Simulation summary

We ran r2SCAN on Ca2MnN3 (P-1) and found that its rms displacement at 298 K (N, a) is 0.103 Å, its rms displacement at 298 K (N, b) is 0.089 Å and its rms displacement at 298 K (N, c) is 0.084 Å. When Rb2Pt(IO3)6 (R-3) is calculated with r2SCAN, the rms displacement at 298 K (O, c) is 0.130 Å and the rms displacement at 298 K (O, perpendicular to c) is 0.127 Å.